First-principles data

the gas-phase dissociative ionization e⁻ + MoCl2Br → MoClBr + Cl⁺ + 2 e⁻ was studied in PBE0-D3(BJ)//ωB97X-D3(BJ) (remark: not checked against measurements), where its thermochemical onset at 0 K equals 16.91 eV.

the dissociation of SiCl$_{3}$OC(CH$_{3}$)(CHC(CH$_{3}$)(O))* into SiCl$_{2}$OC(CH$_{3}$)(CHC(CH$_{3}$)(O))* and Cl* on Ru/Si-terminated RuSi(110) (CsCl structure) was studied in optB88-vdW//rev-vdW-DF2 (remark: the same calculation in rev-vdW-DF2 missed its lab check), where its transition-state energy referenced to the vapor-phase reactant equals -0.54 eV.